| compound | symmetry | case | functional | remark | result |
|---|---|---|---|---|---|
| amorphous Si$_3$N$_4$ with NH$_2$ and NH surface densities of 4.3 and 4.3 nm⁻², respectively | - | Cl atom (bonded to Si; Cl-Si 2.04 Å; one of 4 alike) of intact adsorbed Si2Cl6, coverage = 0.86/nm2 | r2SCAN on r2SCAN+rVV10 geometries | one small patch, and a learned potential made the glass; the surface is metastable, as it has a lower form | Bader charge of Cl (ground state) -0.73 e; Bader charge of Cl (with the core hole, counting its charge) 0.03 e; adsorbate's gain of Bader electrons with the core hole (which overstates the charge transfer) 0.12; range of the initial-state Cl 2p3/2 shifts over the like atoms (highest less lowest) 0.65 eV |
| adsorbate-free (111) surface of CoSi$_2$ with Si/Co/Si as its top three atomic layers | - | Cl atom (in Cl3Ta; bonded to Ta) of reacted TaCl5 (split into Cl3Ta (on Co and Si), Cl (on Si) and Cl (on Co and Si)), coverage = 0.91/nm2 | r2SCAN on r2SCAN+rVV10 geometries | other products may be lower | Bader charge of Cl (ground state) -0.56 e; Bader charge of Cl (with the core hole, counting its charge) 0.03 e; adsorbate's gain of Bader electrons with the core hole (which overstates the charge transfer) 0.78 |
| Si(100)-(2×1), with one H on each dimer atom | - | Cl atom (in ClOS; bonded to S) of reacted SOCl2 (split into ClOS (on Si) and Cl (on Si)), coverage 0.85 per nm² | r2SCAN on r2SCAN+rVV10 geometries | other products may be lower; less sure, as electrons probably drifted into a level that the hole pulls down | Bader charge of Cl (with the core hole, counting its charge) 0.22 e; adsorbate's gain of Bader electrons with the core hole (which overstates the charge transfer) 0.21 |
| surface-hydroxylated m-HfO$_2$($\bar{1}$11) (2.3 OH_t and 2.3 OH_br per nm²) | - | Cl atom (in Cl4Mo; bonded to Mo) of the adsorbed product of the step O-H* + MoCl5 → O-MoCl4* + HCl, coverage = 0.76/nm2 | r2SCAN on r2SCAN+rVV10 geometries | the product may have lower forms | Bader charge of Cl (ground state) -0.49 e; Bader charge of Cl (with the core hole, counting its charge) 0.11 e; adsorbate's gain of Bader electrons with the core hole (which overstates the charge transfer) 0.31 |
| Ir(111)-(2×2)-O (θ = 1/4, fcc sites) | - | Cl atom (bonded to Ta, and to Ir of the surface; one of 2 alike) of intact adsorbed TaCl5, coverage = 0.98/nm2 | r2SCAN on r2SCAN+rVV10 geometries | at best metastable, as a reacted form is lower; a bond of the surface opens | Bader charge of Cl (ground state) -0.46 e; Bader charge of Cl (with the core hole, counting its charge) 0.03 e; adsorbate's gain of Bader electrons with the core hole (which overstates the charge transfer) 0.58; range of the initial-state Cl 2p3/2 shifts over the like atoms (highest less lowest) 0.07 eV |
| pristine RuAl(110) | - | Cl atom (bonded to W) of intact adsorbed WOCl4, coverage = 1.00/nm2 | r2SCAN on r2SCAN+rVV10 geometries | at best metastable, as a reacted form is lower | Bader charge of Cl (ground state) -0.52 e |
| a-InGaZnO$_4$ functionalized with OH at 6.9 groups/nm² | - | Cl atom (bonded to Si; Cl-Si 2.14 Å; one of 2 alike) of intact adsorbed SiHCl3, coverage = 0.86/nm2 | r2SCAN on r2SCAN+rVV10 geometries | one small patch, and a learned potential made the glass; the surface is metastable, as it has a lower form; at best metastable, as a reacted form is lower; a bond of the surface opens | Bader charge of Cl (ground state) -0.75 e; Bader charge of Cl (with the core hole, counting its charge) -0.03 e; adsorbate's gain of Bader electrons with the core hole (which overstates the charge transfer) 0.18; range of the initial-state Cl 2p3/2 shifts over the like atoms (highest less lowest) 0.11 eV |
| clean Cu(111) | - | Cl atom (bonded to Ga) of intact adsorbed GaCl, coverage = 1.14/nm2 | r2SCAN on r2SCAN+rVV10 geometries | - | Bader charge of Cl (ground state) -0.55 e; Bader charge of Cl (with the core hole, counting its charge) 0.04 e; adsorbate's gain of Bader electrons with the core hole (which overstates the charge transfer) 0.76 |
| bare Mo(110) | - | Cl atom (bonded to Ta, and to Mo of the surface; one of 2 alike) of intact adsorbed TaCl5, coverage 0.89 per nm² | r2SCAN on r2SCAN+rVV10 geometries | at best metastable, as a reacted form is lower | Bader charge of Cl (ground state) -0.61 e; Bader charge of Cl (with the core hole, counting its charge) -0.06 e; adsorbate's gain of Bader electrons with the core hole (which overstates the charge transfer) 0.68 |
| α-cristobalite SiO$_2$(101) at a surface chlorine coverage of 4.9 nm⁻² | - | surface Cl atom (bonded to O of the adsorbate; 0.3 Å above the adsorbate-free surface's top heavy atom) beside reacted atomic O (turned into ClO (with Cl from the slab, on Si)), coverage = 0.61/nm2 | r2SCAN on r2SCAN+rVV10 geometries | other products may be lower; less sure, as electrons probably drifted into a level that the hole pulls down | Bader charge of Cl (with the core hole, counting its charge) 0.65 e |
| gaseous dichlorodioxochromium (CrO2Cl2) | - | Cl atom (bonded to Cr; one of 2 alike), in the isolated-molecule limit | r2SCAN on r2SCAN+rVV10 geometries | - | Bader charge of Cl (ground state) -0.39 e; Bader charge of Cl (with the core hole, counting its charge) 0.18 e |
| clean Rh(111) | - | Cl atom (bonded to Mo) of intact adsorbed MoO2Cl2, coverage = 1.01/nm2 | r2SCAN on r2SCAN+rVV10 geometries | at best metastable, as a reacted form is lower; a charge-transfer final state, so the main line may lie higher | Bader charge of Cl (with the core hole, counting its charge) 0.04 e; adsorbate's gain of Bader electrons with the core hole (which overstates the charge transfer) 0.82 |
| clean α-Al$_2$O$_3$(0001) | - | Cl atom (bonded to Si, and to Al of the surface; one of 2 alike) of intact adsorbed SiH2Cl2, coverage = 0.73/nm2 | r2SCAN on r2SCAN+rVV10 geometries | at best metastable, as a reacted form is lower | Bader charge of Cl (ground state) -0.77 e; Bader charge of Cl (with the core hole, counting its charge) -0.02 e; adsorbate's gain of Bader electrons with the core hole (which overstates the charge transfer) 0.14; range of the initial-state Cl 2p3/2 shifts over the like atoms (highest less lowest) 0.06 eV |
| clean, distorted cubic TaN(100) surface | - | Cl atom (bonded to Ta of the surface; one of 4 alike) of reacted SiCl4 (split into Si (on N) and 4 × Cl (on Ta)), coverage = 0.65/nm2 | r2SCAN on r2SCAN+rVV10 geometries | the thin slab distorts; the surface is metastable, as it has a lower form; other products may be lower | Bader charge of Cl (ground state) -0.65 e; Bader charge of Cl (with the core hole, counting its charge) -0.02 e; adsorbate's gain of Bader electrons with the core hole (which overstates the charge transfer) 0.43 |
| cubic AlIr | Pm$\bar{3}$m, no. 221 | Cl at a vacancy trap on the Ir sublattice, Cl adjacent to 8 Al and 1 Ir | r2SCAN | the real crystal is probably full of vacancies, unlike this ideal one | Bader charge of Cl -1.09 e; Bader volume of Cl 16.4 Å³ |
| additional Cl atom in a-Ti$_{35}$Si$_{22}$N$_{43}$ | - | in one cell, at the highest saddle of the easiest endless path, with nearby atoms Ti 2.37, Ti 2.38, N 2.42, N 2.42, Ti 2.44, N 2.49, Ti 2.55 Å away | r2SCAN | a learned potential made the glass | Bader charge of Cl -0.66 e; rough partial volume of Cl 19.5 Å³; change in the cell's magnetic moment on adding Cl -0.55 μB; largest displacement of a host atom (one of N) 1.06 Å |
| gaseous trichlorosilane (SiHCl3) | - | Cl atom (bonded to Si; one of 3 alike), in the isolated-molecule limit | r2SCAN on r2SCAN+rVV10 geometries | - | Bader charge of Cl (ground state) -0.74 e; Bader charge of Cl (with the core hole, counting its charge) 0.05 e |
| tetragonal Al$_3$Ru$_2$ | I4/mmm, no. 139 | Cl at a vacancy trap on the Al sublattice, symmetry-distinct Al site of lowest energy, 4 Cl–Ru and 5 Cl–Al contacts | r2SCAN | - | Bader charge of Cl -0.69 e; Bader volume of Cl 14.2 Å³ |
| gaseous silicon dichloride (SiCl2) | - | Cl atom (bonded to Si; one of 2 alike), in the isolated-molecule limit | r2SCAN on r2SCAN+rVV10 geometries | - | Bader charge of Cl (ground state) -0.73 e; Bader charge of Cl (with the core hole, counting its charge) 0.03 e |
| monoclinic ZrO2 | P21/c | Cl on O's site next to F on O's site, charge +2, on the O site with 3 Zr at 2.05 to 2.16 Å, atom: Cl with 5 Zr at 2.44 to 3.29 Å, 8 O at 2.64 to 3.03 Å and 1 F at 2.71 Å, part of the defect | r2SCAN | - | Bader charge of Cl (ground state) -0.68 e |
| clean W(110) | - | Cl atom (bonded to 3 W of the surface; one of 2 alike) of reacted Cl2 (split into 2 × Cl (on W)), coverage = 0.88/nm2 | r2SCAN on r2SCAN+rVV10 geometries | other products may be lower | Bader charge of Cl (ground state) -0.64 e; Bader charge of Cl (with the core hole, counting its charge) -0.13 e; adsorbate's gain of Bader electrons with the core hole (which overstates the charge transfer) 0.51 |
| pristine NiAl(110) | - | Cl atom (bonded to Al and Ni of the surface) of reacted WCl6 (split into Cl4W (on Al and Ni) and 2 × Cl (on Al and Ni)), coverage = 1.08/nm2 | r2SCAN on r2SCAN+rVV10 geometries | other products may be lower | Bader charge of Cl (ground state) -0.70 e; Bader charge of Cl (with the core hole, counting its charge) -0.10 e; adsorbate's gain of Bader electrons with the core hole (which overstates the charge transfer) 0.54 |
| clean Ru(0001) | - | Cl atom (in CH3AlCl; bonded to Al, and to Ru of the surface) of reacted AlMeCl2 (split into CH3AlCl (on Ru) and Cl (on Ru)), coverage = 0.99/nm2 | r2SCAN on r2SCAN+rVV10 geometries | other products may be lower | Bader charge of Cl (ground state) -0.70 e; Bader charge of Cl (with the core hole, counting its charge) -0.10 e; adsorbate's gain of Bader electrons with the core hole (which overstates the charge transfer) 0.57 |
| clean Co(0001) | - | Cl atom (bonded to 3 Co of the surface) of reacted MoO2Cl2 (split into ClMoO2 (on Co) and Cl (on Co)), coverage = 1.19/nm2 | r2SCAN on r2SCAN+rVV10 geometries | other products may be lower | Bader charge of Cl (ground state) -0.53 e; Bader charge of Cl (with the core hole, counting its charge) -0.03 e; adsorbate's gain of Bader electrons with the core hole (which overstates the charge transfer) 0.60 |